| Formula | Symmetry | System | Theory | Remark | net magnetization [Bohr magnetons per atom] | lab value |
|---|---|---|---|---|---|---|
| Ge4 Mn1 Ta1 | C2/m | - | PBEsol | - | 0.17 | - |
| MnAlGe (manganese aluminum germanide) | - | slab cut parallel to the (001) plane, thickness of about 12 Å, with substitution of the outermost Al by Mg | PBEsol | - | 0.61 | - |
| ramsdellite manganese dioxide | Pnma | (100)-oriented surface, 4.5 Å thick film | r2SCAN | not the ground state | 1.00 | - |
| F4 Mn1 Na1 | P21/c | (001)-oriented surface, 8.4 Å thick film | PBE | - | 0.67 | - |
| Hf1 Se4 V1 | C2/m | freestanding sheet, 2L | PBE+D3(BJ) | - | 0.19 | - |
| Al (aluminum) | - | slab cut parallel to the (0001) plane, thickness of about 7 Å, with substitution of the outermost Al by Co | PBEsol | doubtful | 0.51 | - |
| CrBr3 | R-3 | - | HSEsol | - | 0.75 | saturation moment per atom = 0.75 μB (extrapolated to 0 K) |
| CrTaO4 (chromium tantalate) | Pmn21 | (100)-oriented surface, 7.6 Å thick film | PBEsol | - | 0.50 | - |